Simulation summary

Formula, Symmetry, Case, Functional, Computed widest band gap in the vicinity of the Fermi level [eV], Computed E_LUMO − E_HOMO [eV]
CsLaIn2Br6, "R3, rhombohedral", "neutral Li in an interstitial position (Li(i)), 40 atoms/cell", vdW-DF2, 2.662, 0.000